DFT results

When Ga-site Sn (site 2 of 3) in monoclinic In2Ga3PAs4 in Cm, #8 (1 in every 9 substituted) is calculated with MACE-MPA-0+D3(BJ) (machine-learned potential), the substitution energy is 0.91 eV.

We ran AM05 on Mo at a substitutional site in α-Ti (1 in every 36 substituted) (remark: doubtful: it includes the strain energy of another functional's geometry) and found that its substitution energy is 0.65 eV.